According to optB88-vdW//r2SCAN+rVV10, the reaction Ru(dmbd)(CO)3 → C9H9O3Ru* + H* (by C-H scission; Ru(dmbd)(CO)3 = tricarbonyl(2,3-dimethylbutadiene)ruthenium) at a full inhibitor layer of aniline (bound by aniline → C6H6N* + ½ H2; 1.9 per nm²) on bare Ru(0001) surface (1.57 nm² periodic slab model) (remark: not checked against measurements; an unconfirmed saddle; other bonds change too) has an apparent activation energy relative to the separated reactants of -1.66 eV and a ΔETS = ETS(with inhibitor) − ETS(without inhibitor), best site on each surface of 1.21 eV.
According to ωB97M-V//ωB97X-D3(BJ), gaseous RhCp(OH2) (name: aqua(cyclopentadienyl)rhodium) (remark: the singlet is spin-contaminated, so the true gap is probably about twice this) has a ΔE(triplet → singlet) excluding zero-point energy of 0.24 eV.